Crystal  Space group  System  Functional  Result
La4O3S3  P2/m  at 1.5 GPa  DFT-PBEsol  calculated direct band gap 1.192 eV
ordered Ge0.5Sn0.5S0.75Se0.25  Pm  at p = 4 GPa  optB88-vdW  cell volume per atom 22.8 A^3/atom